Computed values

* gaseous BF3⁺, doublet, cation of: boron trifluoride: ωB97X-D3(BJ) shortest B-F distance (center to ligand) 1.253 Å, longest B-F distance (center to ligand) 1.366 Å, smallest F-B-F angle 92 degrees, largest F-B-F angle 134 degrees
* gaseous BF3(thf), thf: tetrahydrofuran: PBE0-D3(BJ) shortest B-F distance (centre to ligand) 1.357 Å, longest B-F distance (centre to ligand) 1.369 Å, B-O distance (centre to ligand) 1.640 Å, intrinsic atomic orbital charge on the central B 0.92 e, Bader charge on the central B 2.47 e
* gaseous BF3(OH2)⁺, doublet, in loosely held pieces, cation of: aquatrifluoroboron: ωB97X-D3(BJ) shortest B-F distance 1.287 Å, B-O distance 3.551 Å